First-principles data

| crystal | case | functional | remark | Q_Bader of C (ground state) [e] | final-state Bader charge of C, including the core-hole charge [e] | adsorbate Bader electron gain in the core-hole state (overstates charge transfer) | CLS_max − CLS_min for C 1s over like atoms (initial state) [eV] |
|---|---|---|---|---|---|---|---|
| (101)-oriented α-cristobalite SiO2 with a single-silanol surface concentration of 4.9 × 10¹⁴ cm⁻² | C atom (in C12H31AlN3; bonded to 2 H, N and C; C-N 1.51 Å, C-C 1.51 Å; one of 2 alike) of reacted Al(NEt2)3 (turned into C12H31AlN3 (with H from the slab, on O)), coverage = 0.61/nm2 | r2SCAN on r2SCAN+rVV10 geometries | other products may be lower | 0.27 | -0.77 | 0.07 | 0.09 |